DFT results

Q: What does rev-vdW-DF2 give for MoF2 on Mo(110)?
A: The shortest bond from adsorbate Mo to surface Mo is 2.46 Å, the shortest bond from adsorbate F to surface Mo is 2.21 Å and the Mo-F bond length within the adsorbate is 2.00 Å.